Relaxed structures from a DFT study of these cases:
- H2 adsorbed on TiN(111), with a full layer of O in the places of the next N, and H on one O in three, carrying the product of O-H* + MoOF4 → O-MoOF3* + HF
- the reaction MoOF3* + H2 → MoHOF2* + HF on TiN(111), with a full layer of O in the places of the next N, and H on one O in three, carrying the product of O-H* + MoOF4 → O-MoOF3* + HF
- the reaction MoOF3* + H2 → MoHF3(OH)* on TiN(111), with a full layer of O in the places of the next N, and H on one O in three, carrying the product of O-H* + MoOF4 → O-MoOF3* + HF

They can include metastable forms and reference structures, such as a clean host or a free molecule. Learned potentials proposed many of the starting structures, and made any amorphous part.

A slab (F3H5MoN36O25Ti48, net moment 1 μB), relaxed in r2SCAN+rVV10 with the first 48 atoms held:
118
Lattice="10.3475 0 0 -5.1737 8.9612 0 0 0 27.5" pbc="T T F"
O 1.725 0 6
O 6.898 0 6
O -0.862 1.494 6
O 4.312 1.494 6
O 1.725 2.987 6
O 6.898 2.987 6
O -0.862 4.481 6
O 4.312 4.481 6
O -3.449 5.974 6
O 1.725 5.974 6
O -0.862 7.468 6
O 4.312 7.468 6
Ti 3.449 0 6.95
Ti 8.623 0 6.95
Ti 0.862 1.494 6.95
Ti 6.036 1.494 6.95
Ti -1.725 2.987 6.95
Ti 3.449 2.987 6.95
Ti 0.862 4.481 6.95
Ti 6.036 4.481 6.95
Ti -1.725 5.974 6.95
Ti 3.449 5.974 6.95
Ti -4.312 7.468 6.95
Ti 0.862 7.468 6.95
N 0 0 8.17
N 5.174 0 8.17
N 2.587 1.494 8.17
N 7.761 1.494 8.17
N 0 2.987 8.17
N 5.174 2.987 8.17
N -2.587 4.481 8.17
N 2.587 4.481 8.17
N 0 5.974 8.17
N 5.174 5.974 8.17
N -2.587 7.468 8.17
N 2.587 7.468 8.17
Ti 1.725 0 9.389
Ti 6.898 0 9.389
Ti -0.862 1.494 9.389
Ti 4.312 1.494 9.389
Ti 1.725 2.987 9.389
Ti 6.898 2.987 9.389
Ti -0.862 4.481 9.389
Ti 4.312 4.481 9.389
Ti -3.449 5.974 9.389
Ti 1.725 5.974 9.389
Ti -0.862 7.468 9.389
Ti 4.312 7.468 9.389
N 8.621 -0.001 10.611
N 0.858 1.497 10.614
N 6.036 1.494 10.614
N -1.719 2.992 10.612
N 3.454 2.985 10.61
N 0.867 4.483 10.611
N 6.034 4.476 10.61
N -1.726 5.978 10.612
N 3.45 5.976 10.613
N 0.866 7.467 10.612
N 6.031 7.466 10.611
N -1.731 8.956 10.612
Ti 2.587 1.497 11.836
Ti 7.77 1.502 11.817
Ti 0.009 3.003 11.831
Ti 2.595 4.475 11.835
Ti 7.753 4.485 11.844
Ti -0.009 5.973 11.825
Ti 5.181 5.969 11.824
Ti -2.609 7.466 11.839
Ti 2.593 7.467 11.847
Ti -0.013 8.96 11.815
Ti 5.174 8.958 11.833
Ti 5.178 2.986 11.85
N 4.317 1.504 13.062
N 9.48 1.485 13.07
N 1.709 2.985 13.065
N 6.888 2.98 13.055
N -0.854 4.463 13.064
N 4.31 4.487 13.07
N -3.442 5.985 13.063
N 1.72 5.982 13.058
N -0.858 7.467 13.066
N 4.303 7.471 13.064
N -3.438 8.95 13.059
N 1.729 8.956 13.061
Ti 0.897 1.425 14.245
Ti 6.066 1.436 14.249
Ti 8.542 2.993 14.245
Ti 6.068 4.513 14.219
Ti -1.692 5.908 14.243
Ti 5.987 7.472 14.225
Ti 3.492 0.06 14.255
Ti 3.381 2.985 14.255
Ti 0.91 4.533 14.253
Ti 3.443 5.958 14.277
Ti 0.857 7.452 14.341
Ti 8.631 0.002 14.358
O -0.001 0.007 15.245
O 2.585 1.488 15.244
O 7.769 1.489 15.247
O -0.005 5.977 15.248
O 2.571 7.474 15.218
O 0.001 8.947 15.241
O 5.172 2.969 15.326
O 2.597 4.478 15.259
O 7.757 4.483 15.252
O -2.575 7.473 15.345
O -0.004 2.984 15.372
O 5.172 5.961 15.428
H -0.062 2.977 16.337
H 5.2 3.219 16.292
H -2.651 7.366 16.319
F 4.116 7.454 17.41
F 5.272 4.12 17.502
Mo 5.349 6.059 17.535
O -3.429 6.63 17.688
H -1.35 3.374 17.894
H -1.231 2.648 18.017
F 4.709 5.832 19.272

A slab (F3H5MoN36O25Ti48, net moment 1 μB), relaxed in r2SCAN+rVV10 with the first 48 atoms held:
118
Lattice="10.3475 0 0 -5.1737 8.9612 0 0 0 27.5" pbc="T T F"
O 1.725 0 6
O 6.898 0 6
O -0.862 1.494 6
O 4.312 1.494 6
O 1.725 2.987 6
O 6.898 2.987 6
O -0.862 4.481 6
O 4.312 4.481 6
O -3.449 5.974 6
O 1.725 5.974 6
O -0.862 7.468 6
O 4.312 7.468 6
Ti 3.449 0 6.95
Ti 8.623 0 6.95
Ti 0.862 1.494 6.95
Ti 6.036 1.494 6.95
Ti -1.725 2.987 6.95
Ti 3.449 2.987 6.95
Ti 0.862 4.481 6.95
Ti 6.036 4.481 6.95
Ti -1.725 5.974 6.95
Ti 3.449 5.974 6.95
Ti -4.312 7.468 6.95
Ti 0.862 7.468 6.95
N 0 0 8.17
N 5.174 0 8.17
N 2.587 1.494 8.17
N 7.761 1.494 8.17
N 0 2.987 8.17
N 5.174 2.987 8.17
N -2.587 4.481 8.17
N 2.587 4.481 8.17
N 0 5.974 8.17
N 5.174 5.974 8.17
N -2.587 7.468 8.17
N 2.587 7.468 8.17
Ti 1.725 0 9.389
Ti 6.898 0 9.389
Ti -0.862 1.494 9.389
Ti 4.312 1.494 9.389
Ti 1.725 2.987 9.389
Ti 6.898 2.987 9.389
Ti -0.862 4.481 9.389
Ti 4.312 4.481 9.389
Ti -3.449 5.974 9.389
Ti 1.725 5.974 9.389
Ti -0.862 7.468 9.389
Ti 4.312 7.468 9.389
N 0.858 1.497 10.614
N 6.037 1.494 10.614
N -1.719 2.992 10.613
N 3.454 2.985 10.61
N 0.866 4.484 10.611
N 6.034 4.477 10.61
N -1.726 5.978 10.612
N 3.45 5.976 10.613
N 0.866 7.467 10.612
N 6.032 7.466 10.611
N -1.731 8.956 10.611
N 3.447 8.96 10.611
Ti 2.587 1.497 11.835
Ti 7.771 1.501 11.819
Ti 0.008 3.003 11.831
Ti 5.178 2.986 11.85
Ti 2.595 4.476 11.833
Ti 7.754 4.485 11.845
Ti -0.009 5.973 11.827
Ti 5.181 5.969 11.825
Ti -2.609 7.466 11.84
Ti 2.592 7.468 11.847
Ti -0.014 8.96 11.815
Ti 5.174 8.959 11.833
N 4.317 1.504 13.061
N 9.48 1.486 13.072
N 1.708 2.985 13.064
N 6.889 2.98 13.056
N -0.854 4.463 13.066
N 4.309 4.487 13.069
N -3.442 5.985 13.063
N 1.72 5.982 13.057
N -0.858 7.466 13.066
N 4.303 7.472 13.065
N -3.438 8.949 13.058
N 1.729 8.956 13.062
Ti 3.491 0.058 14.248
Ti 0.898 1.422 14.243
Ti 6.067 4.514 14.219
Ti -1.693 5.909 14.246
Ti 5.987 7.47 14.226
Ti 6.064 1.435 14.251
Ti 3.381 2.985 14.254
Ti 8.54 2.993 14.25
Ti 0.909 4.536 14.252
Ti 3.442 5.958 14.276
Ti 0.856 7.455 14.339
Ti 8.63 0 14.361
O -0.001 0.008 15.244
O 2.585 1.491 15.241
O 7.768 1.488 15.247
O -0.005 5.976 15.247
O 2.571 7.474 15.217
O -0.001 8.948 15.241
O 5.171 2.969 15.325
O 2.596 4.477 15.259
O 7.755 4.483 15.251
O -2.575 7.475 15.347
O -0.001 2.983 15.378
O 5.169 5.959 15.427
H 0.001 2.97 16.343
H 5.194 3.222 16.292
H -2.64 7.387 16.323
F 4.112 7.451 17.409
F 5.241 4.109 17.502
Mo 5.337 6.049 17.537
H 3.259 0.565 17.624
O -3.439 6.607 17.695
H 3.202 0.161 18.246
F 4.694 5.825 19.274

A slab (F3H3MoN36O25Ti48, net moment 1 μB), relaxed in r2SCAN+rVV10 with the first 48 atoms held:
116
Lattice="10.3475 0 0 -5.1737 8.9612 0 0 0 27.5" pbc="T T F"
O 1.725 0 6
O 6.898 0 6
O -0.862 1.494 6
O 4.312 1.494 6
O 1.725 2.987 6
O 6.898 2.987 6
O -0.862 4.481 6
O 4.312 4.481 6
O -3.449 5.974 6
O 1.725 5.974 6
O -0.862 7.468 6
O 4.312 7.468 6
Ti 3.449 0 6.95
Ti 8.623 0 6.95
Ti 0.862 1.494 6.95
Ti 6.036 1.494 6.95
Ti -1.725 2.987 6.95
Ti 3.449 2.987 6.95
Ti 0.862 4.481 6.95
Ti 6.036 4.481 6.95
Ti -1.725 5.974 6.95
Ti 3.449 5.974 6.95
Ti -4.312 7.468 6.95
Ti 0.862 7.468 6.95
N 0 0 8.17
N 5.174 0 8.17
N 2.587 1.494 8.17
N 7.761 1.494 8.17
N 0 2.987 8.17
N 5.174 2.987 8.17
N -2.587 4.481 8.17
N 2.587 4.481 8.17
N 0 5.974 8.17
N 5.174 5.974 8.17
N -2.587 7.468 8.17
N 2.587 7.468 8.17
Ti 1.725 0 9.389
Ti 6.898 0 9.389
Ti -0.862 1.494 9.389
Ti 4.312 1.494 9.389
Ti 1.725 2.987 9.389
Ti 6.898 2.987 9.389
Ti -0.862 4.481 9.389
Ti 4.312 4.481 9.389
Ti -3.449 5.974 9.389
Ti 1.725 5.974 9.389
Ti -0.862 7.468 9.389
Ti 4.312 7.468 9.389
N 8.619 0 10.61
N 0.858 1.497 10.613
N 6.037 1.494 10.614
N -1.72 2.992 10.613
N 3.454 2.985 10.61
N 0.865 4.483 10.611
N 6.035 4.476 10.61
N -1.725 5.977 10.613
N 3.45 5.976 10.612
N 0.866 7.467 10.613
N 6.032 7.467 10.61
N -1.73 8.955 10.611
Ti 2.585 1.497 11.831
Ti 7.769 1.502 11.821
Ti 0.006 3.001 11.832
Ti 5.18 2.986 11.849
Ti 2.595 4.477 11.832
Ti 7.754 4.483 11.845
Ti -0.008 5.973 11.829
Ti 5.18 5.968 11.82
Ti -2.608 7.465 11.839
Ti 2.594 7.467 11.848
Ti -0.013 8.96 11.817
Ti 5.172 8.959 11.829
N 4.317 1.502 13.061
N 9.48 1.488 13.071
N 1.706 2.983 13.062
N 6.887 2.982 13.06
N -0.856 4.465 13.069
N 4.31 4.487 13.067
N -3.44 5.982 13.061
N 1.722 5.983 13.059
N -0.856 7.466 13.069
N 4.303 7.469 13.062
N -3.438 8.952 13.054
N 1.728 8.956 13.063
Ti 0.895 1.419 14.244
Ti 3.38 2.979 14.244
Ti 6.065 4.518 14.224
Ti 5.991 7.472 14.213
Ti 8.631 0.005 14.347
Ti 3.492 0.054 14.256
Ti 6.068 1.438 14.255
Ti 8.54 2.997 14.252
Ti 0.91 4.534 14.253
Ti -1.69 5.915 14.256
Ti 3.435 5.954 14.274
Ti 0.865 7.457 14.343
O 2.582 1.487 15.239
O 7.769 1.488 15.248
O 2.596 4.472 15.25
O 0 5.975 15.248
O 2.589 7.474 15.23
O 0.002 8.95 15.241
O 5.166 8.96 15.248
O 5.169 2.972 15.324
O 7.752 4.488 15.261
O -2.571 7.476 15.323
O 0 2.981 15.38
O 5.189 5.968 15.433
H 0.009 2.961 16.345
H 5.058 3.22 16.285
H -2.84 7.469 16.284
F -3.804 7.322 17.444
F 4.751 4.128 17.454
Mo 5.093 6.036 17.539
O 3.686 6.838 17.85
F 5.896 5.59 19.165

A slab (F2H4MoN36O25Ti48, net moment 1 μB), relaxed in r2SCAN+rVV10 with the first 48 atoms held:
116
Lattice="10.3475 0 0 -5.1737 8.9612 0 0 0 27.5" pbc="T T F"
O 1.725 0 6
O 6.898 0 6
O -0.862 1.494 6
O 4.312 1.494 6
O 1.725 2.987 6
O 6.898 2.987 6
O -0.862 4.481 6
O 4.312 4.481 6
O -3.449 5.974 6
O 1.725 5.974 6
O -0.862 7.468 6
O 4.312 7.468 6
Ti 3.449 0 6.95
Ti 8.623 0 6.95
Ti 0.862 1.494 6.95
Ti 6.036 1.494 6.95
Ti -1.725 2.987 6.95
Ti 3.449 2.987 6.95
Ti 0.862 4.481 6.95
Ti 6.036 4.481 6.95
Ti -1.725 5.974 6.95
Ti 3.449 5.974 6.95
Ti -4.312 7.468 6.95
Ti 0.862 7.468 6.95
N 0 0 8.17
N 5.174 0 8.17
N 2.587 1.494 8.17
N 7.761 1.494 8.17
N 0 2.987 8.17
N 5.174 2.987 8.17
N -2.587 4.481 8.17
N 2.587 4.481 8.17
N 0 5.974 8.17
N 5.174 5.974 8.17
N -2.587 7.468 8.17
N 2.587 7.468 8.17
Ti 1.725 0 9.389
Ti 6.898 0 9.389
Ti -0.862 1.494 9.389
Ti 4.312 1.494 9.389
Ti 1.725 2.987 9.389
Ti 6.898 2.987 9.389
Ti -0.862 4.481 9.389
Ti 4.312 4.481 9.389
Ti -3.449 5.974 9.389
Ti 1.725 5.974 9.389
Ti -0.862 7.468 9.389
Ti 4.312 7.468 9.389
N 8.619 0 10.61
N 0.858 1.498 10.613
N 6.036 1.493 10.614
N -1.72 2.991 10.613
N 3.454 2.985 10.61
N 0.865 4.483 10.611
N 6.035 4.476 10.61
N -1.726 5.977 10.613
N 3.449 5.976 10.611
N 0.865 7.467 10.613
N 6.033 7.467 10.61
N -1.73 8.956 10.612
Ti 10.346 -0.001 11.828
Ti 2.586 1.496 11.833
Ti 7.769 1.501 11.823
Ti 0.007 3.001 11.833
Ti 2.594 4.477 11.83
Ti 7.754 4.482 11.845
Ti -0.008 5.973 11.83
Ti 5.181 5.968 11.82
Ti -2.608 7.466 11.839
Ti 2.593 7.467 11.848
Ti -0.012 8.96 11.82
Ti 5.18 2.985 11.85
N 4.317 1.502 13.063
N 9.481 1.488 13.071
N 1.706 2.983 13.062
N 6.886 2.983 13.061
N -0.856 4.465 13.069
N 4.311 4.485 13.065
N -3.44 5.982 13.061
N 1.721 5.984 13.058
N -0.856 7.467 13.07
N 4.303 7.469 13.059
N -3.437 8.952 13.055
N 1.728 8.955 13.066
Ti 0.893 1.417 14.245
Ti 3.379 2.98 14.244
Ti 6.065 4.523 14.229
Ti 5.988 7.47 14.213
Ti 8.629 0.004 14.345
Ti 3.493 0.055 14.26
Ti 6.069 1.438 14.257
Ti 8.54 2.996 14.251
Ti 0.911 4.535 14.25
Ti -1.689 5.915 14.257
Ti 3.438 5.952 14.268
Ti 0.868 7.456 14.345
O 2.582 1.488 15.241
O 2.595 4.474 15.249
O 0.001 5.974 15.249
O 2.596 7.47 15.24
O 0.002 8.949 15.245
O 5.166 8.958 15.25
O 7.77 1.489 15.25
O 5.168 2.976 15.331
O 7.754 4.487 15.26
O -2.574 7.474 15.328
O 0 2.983 15.378
O 5.183 5.971 15.407
H 0.008 2.975 16.343
H 5.047 3.226 16.287
H -2.848 7.461 16.285
F 4.682 4.174 17.445
F -3.846 7.311 17.444
Mo 4.995 6.087 17.56
O 3.653 6.875 18.107
H 5.761 5.646 19.004

A slab (F3H5MoN36O25Ti48, net moment 1 μB), relaxed in r2SCAN+rVV10 with the first 48 atoms held:
118
Lattice="10.3475 0 0 -5.1737 8.9612 0 0 0 27.5" pbc="T T F"
O 1.725 0 6
O 6.898 0 6
O -0.862 1.494 6
O 4.312 1.494 6
O 1.725 2.987 6
O 6.898 2.987 6
O -0.862 4.481 6
O 4.312 4.481 6
O -3.449 5.974 6
O 1.725 5.974 6
O -0.862 7.468 6
O 4.312 7.468 6
Ti 3.449 0 6.95
Ti 8.623 0 6.95
Ti 0.862 1.494 6.95
Ti 6.036 1.494 6.95
Ti -1.725 2.987 6.95
Ti 3.449 2.987 6.95
Ti 0.862 4.481 6.95
Ti 6.036 4.481 6.95
Ti -1.725 5.974 6.95
Ti 3.449 5.974 6.95
Ti -4.312 7.468 6.95
Ti 0.862 7.468 6.95
N 0 0 8.17
N 5.174 0 8.17
N 2.587 1.494 8.17
N 7.761 1.494 8.17
N 0 2.987 8.17
N 5.174 2.987 8.17
N -2.587 4.481 8.17
N 2.587 4.481 8.17
N 0 5.974 8.17
N 5.174 5.974 8.17
N -2.587 7.468 8.17
N 2.587 7.468 8.17
Ti 1.725 0 9.389
Ti 6.898 0 9.389
Ti -0.862 1.494 9.389
Ti 4.312 1.494 9.389
Ti 1.725 2.987 9.389
Ti 6.898 2.987 9.389
Ti -0.862 4.481 9.389
Ti 4.312 4.481 9.389
Ti -3.449 5.974 9.389
Ti 1.725 5.974 9.389
Ti -0.862 7.468 9.389
Ti 4.312 7.468 9.389
N 8.621 -0.001 10.61
N 0.859 1.497 10.614
N 6.036 1.494 10.614
N -1.719 2.992 10.612
N 3.454 2.985 10.61
N 0.867 4.483 10.611
N 6.034 4.476 10.61
N -1.726 5.978 10.612
N 3.45 5.976 10.613
N 0.866 7.467 10.612
N 6.032 7.466 10.611
N -1.731 8.956 10.612
Ti 2.587 1.497 11.836
Ti 7.77 1.502 11.817
Ti 0.008 3.002 11.831
Ti 2.595 4.475 11.835
Ti 7.753 4.485 11.843
Ti -0.009 5.973 11.825
Ti 5.181 5.969 11.825
Ti -2.609 7.466 11.839
Ti 2.593 7.467 11.847
Ti -0.013 8.96 11.815
Ti 5.174 8.958 11.833
Ti 5.178 2.986 11.85
N 4.317 1.504 13.062
N 9.48 1.485 13.07
N 1.709 2.985 13.065
N 6.888 2.98 13.055
N -0.854 4.463 13.064
N 4.31 4.487 13.07
N -3.442 5.985 13.063
N 1.72 5.982 13.058
N -0.858 7.468 13.066
N 4.303 7.471 13.064
N -3.438 8.95 13.059
N 1.729 8.956 13.061
Ti 0.898 1.425 14.245
Ti 6.065 1.436 14.25
Ti 8.541 2.994 14.246
Ti 6.068 4.514 14.219
Ti -1.693 5.908 14.243
Ti 5.987 7.472 14.225
Ti 3.491 0.06 14.255
Ti 3.381 2.985 14.255
Ti 0.91 4.534 14.254
Ti 3.443 5.959 14.276
Ti 0.857 7.453 14.34
Ti 8.631 0.002 14.358
O -0.001 0.008 15.245
O 2.584 1.489 15.243
O 7.769 1.489 15.247
O -0.005 5.977 15.247
O 2.571 7.475 15.217
O 0.001 8.947 15.241
O 5.173 2.97 15.326
O 2.597 4.478 15.259
O 7.757 4.483 15.251
O -2.575 7.474 15.345
O -0.004 2.984 15.371
O 5.172 5.962 15.428
H -0.061 2.966 16.337
H 5.2 3.219 16.292
H -2.651 7.367 16.319
F 4.113 7.454 17.411
F 5.269 4.121 17.502
Mo 5.349 6.06 17.535
O -3.431 6.634 17.688
H -1.264 2.418 17.907
H -1.197 3.149 18.041
F 4.711 5.834 19.273

A slab (F3H5MoN36O25Ti48, net moment 1 μB), relaxed in r2SCAN+rVV10 with the first 48 atoms held:
118
Lattice="10.3475 0 0 -5.1737 8.9612 0 0 0 27.5" pbc="T T F"
O 1.725 0 6
O 6.898 0 6
O -0.862 1.494 6
O 4.312 1.494 6
O 1.725 2.987 6
O 6.898 2.987 6
O -0.862 4.481 6
O 4.312 4.481 6
O -3.449 5.974 6
O 1.725 5.974 6
O -0.862 7.468 6
O 4.312 7.468 6
Ti 3.449 0 6.95
Ti 8.623 0 6.95
Ti 0.862 1.494 6.95
Ti 6.036 1.494 6.95
Ti -1.725 2.987 6.95
Ti 3.449 2.987 6.95
Ti 0.862 4.481 6.95
Ti 6.036 4.481 6.95
Ti -1.725 5.974 6.95
Ti 3.449 5.974 6.95
Ti -4.312 7.468 6.95
Ti 0.862 7.468 6.95
N 0 0 8.17
N 5.174 0 8.17
N 2.587 1.494 8.17
N 7.761 1.494 8.17
N 0 2.987 8.17
N 5.174 2.987 8.17
N -2.587 4.481 8.17
N 2.587 4.481 8.17
N 0 5.974 8.17
N 5.174 5.974 8.17
N -2.587 7.468 8.17
N 2.587 7.468 8.17
Ti 1.725 0 9.389
Ti 6.898 0 9.389
Ti -0.862 1.494 9.389
Ti 4.312 1.494 9.389
Ti 1.725 2.987 9.389
Ti 6.898 2.987 9.389
Ti -0.862 4.481 9.389
Ti 4.312 4.481 9.389
Ti -3.449 5.974 9.389
Ti 1.725 5.974 9.389
Ti -0.862 7.468 9.389
Ti 4.312 7.468 9.389
N 8.621 -0.001 10.611
N 0.858 1.497 10.614
N 6.037 1.494 10.614
N -1.719 2.992 10.613
N 3.454 2.984 10.61
N 0.866 4.483 10.611
N 6.034 4.477 10.61
N -1.727 5.978 10.612
N 3.45 5.976 10.613
N 0.866 7.467 10.612
N 6.031 7.466 10.611
N -1.731 8.956 10.612
Ti 2.587 1.497 11.836
Ti 7.771 1.502 11.818
Ti 0.008 3.003 11.831
Ti 5.178 2.986 11.85
Ti 2.595 4.475 11.833
Ti 7.753 4.485 11.844
Ti -0.009 5.973 11.826
Ti 5.181 5.969 11.825
Ti -2.609 7.466 11.84
Ti 2.592 7.468 11.847
Ti -5.173 8.959 11.834
Ti -0.013 8.96 11.815
N 4.317 1.504 13.061
N 9.48 1.486 13.071
N 1.709 2.984 13.065
N 6.888 2.98 13.055
N -0.854 4.463 13.065
N 4.309 4.486 13.07
N -3.442 5.985 13.064
N 1.72 5.982 13.057
N -0.858 7.467 13.066
N 4.303 7.471 13.065
N -3.438 8.949 13.059
N 1.729 8.956 13.061
Ti 0.897 1.423 14.244
Ti 6.065 1.436 14.248
Ti 8.54 2.993 14.248
Ti 6.067 4.514 14.22
Ti -1.692 5.909 14.246
Ti 5.986 7.471 14.227
Ti 3.49 0.059 14.252
Ti 3.38 2.984 14.256
Ti 0.909 4.535 14.25
Ti 3.441 5.957 14.276
Ti 0.857 7.454 14.337
Ti 8.63 0.001 14.36
O -0.001 0.007 15.245
O 2.584 1.49 15.244
O 7.768 1.489 15.247
O -0.005 5.977 15.247
O 2.571 7.474 15.217
O 0.002 8.948 15.24
O 5.172 2.969 15.325
O 2.596 4.478 15.259
O 7.756 4.483 15.251
O -2.574 7.474 15.348
O -0.004 2.985 15.378
O 5.168 5.959 15.427
H -0.017 2.981 16.343
H 5.194 3.219 16.292
H -2.632 7.386 16.324
F 4.108 7.454 17.408
F 5.242 4.111 17.502
Mo 5.331 6.051 17.537
O -3.446 6.612 17.698
H -1.043 8.826 17.688
H -1.563 8.689 18.203
F 4.683 5.825 19.271

A slab (F3H5MoN36O25Ti48, net moment 1.9 μB), relaxed in r2SCAN+rVV10 with the first 48 atoms held:
118
Lattice="10.3475 0 0 -5.1737 8.9612 0 0 0 27.5" pbc="T T F"
O 1.725 0 6
O 6.898 0 6
O -0.862 1.494 6
O 4.312 1.494 6
O 1.725 2.987 6
O 6.898 2.987 6
O -0.862 4.481 6
O 4.312 4.481 6
O -3.449 5.974 6
O 1.725 5.974 6
O -0.862 7.468 6
O 4.312 7.468 6
Ti 3.449 0 6.95
Ti 8.623 0 6.95
Ti 0.862 1.494 6.95
Ti 6.036 1.494 6.95
Ti -1.725 2.987 6.95
Ti 3.449 2.987 6.95
Ti 0.862 4.481 6.95
Ti 6.036 4.481 6.95
Ti -1.725 5.974 6.95
Ti 3.449 5.974 6.95
Ti -4.312 7.468 6.95
Ti 0.862 7.468 6.95
N 0 0 8.17
N 5.174 0 8.17
N 2.587 1.494 8.17
N 7.761 1.494 8.17
N 0 2.987 8.17
N 5.174 2.987 8.17
N -2.587 4.481 8.17
N 2.587 4.481 8.17
N 0 5.974 8.17
N 5.174 5.974 8.17
N -2.587 7.468 8.17
N 2.587 7.468 8.17
Ti 1.725 0 9.389
Ti 6.898 0 9.389
Ti -0.862 1.494 9.389
Ti 4.312 1.494 9.389
Ti 1.725 2.987 9.389
Ti 6.898 2.987 9.389
Ti -0.862 4.481 9.389
Ti 4.312 4.481 9.389
Ti -3.449 5.974 9.389
Ti 1.725 5.974 9.389
Ti -0.862 7.468 9.389
Ti 4.312 7.468 9.389
N 0.859 1.495 10.614
N 6.035 1.493 10.614
N -1.722 2.991 10.61
N 3.454 2.985 10.609
N 0.867 4.481 10.609
N 6.037 4.482 10.607
N -1.726 5.977 10.61
N 3.452 5.975 10.613
N 0.865 7.467 10.613
N 6.031 7.467 10.609
N -1.729 8.957 10.609
N 3.445 8.96 10.611
Ti 2.586 1.495 11.824
Ti 7.769 1.501 11.823
Ti 0.001 2.998 11.82
Ti 5.185 2.997 11.836
Ti 2.592 4.476 11.833
Ti 7.756 4.478 11.836
Ti -0.001 5.966 11.824
Ti 5.181 5.97 11.822
Ti -2.606 7.471 11.837
Ti 2.589 7.463 11.838
Ti -0.009 8.959 11.811
Ti 5.17 8.959 11.83
N 6.901 -0.001 13.062
N 4.309 1.491 13.06
N 9.482 1.493 13.064
N 1.715 2.985 13.06
N 6.887 2.978 13.05
N -0.855 4.469 13.062
N 4.306 4.486 13.064
N 1.725 5.988 13.058
N 6.893 5.979 13.06
N -0.853 7.474 13.058
N 4.314 7.467 13.072
N -3.437 8.95 13.055
Ti 0.899 1.43 14.231
Ti 8.548 2.998 14.239
Ti 0.905 4.543 14.25
Ti 6.045 4.486 14.232
Ti -1.714 5.965 14.236
Ti 8.627 0.012 14.347
Ti 6.039 1.481 14.275
Ti 3.426 2.979 14.279
Ti 3.441 5.963 14.285
Ti -4.311 7.473 14.276
Ti 0.861 7.462 14.337
Ti -1.726 8.955 14.318
O 10.336 0.016 15.231
O 2.59 1.49 15.236
O 7.763 1.494 15.24
O 2.59 4.455 15.226
O -0.007 5.975 15.237
O 2.586 7.491 15.221
O -0.003 8.956 15.235
O 5.166 2.979 15.284
O -2.583 4.483 15.274
O -2.577 7.463 15.263
O 0.002 2.986 15.372
O 5.174 5.956 15.408
H 0.021 2.969 16.337
H 5.204 3.305 16.632
H -2.852 5.214 16.848
H -2.821 6.756 16.928
O -3.169 5.969 17.397
F 3.207 5.944 17.461
H 5.173 7.687 17.539
F 5.268 3.708 17.558
Mo 5.059 6.014 17.575
F 5.274 5.879 19.4
